hydroxylated (101) face of α-cristobalite SiO2 with 4.9 OH nm⁻² present as single silanols, band of the bend of OH bonded to Si (2 modes per cell) at the reacting site after the step O-MoCl4* + H2O → O-MoCl3(OH)* + HCl (earlier: MoCl5 binds at O-H and loses Cl as HCl), 1.6 nm² cell by DFT (PBEsol) (remark: not checked against measurements; the product may have lower forms) → per-cell infrared absorption intensity for light polarized normal to the surface 140 km/mol
H-terminated Si(100)-(2×1) (one H per dimer atom), band of the bend of CH bonded to two C and Ru (mixed with the skeletal bend at CH bonded to two C and Ru; the 6th highest in wavenumber of 6 such; 5 modes per cell) at the reacting site after the step Si-H* + RuCp2 → Si-Ru(C5H5)* + CpH, 1.2 nm² cell by DFT (PBEsol) (remark: not checked against measurements; the product may have lower forms) → per-cell infrared absorption intensity for light polarized normal to the surface 16 km/mol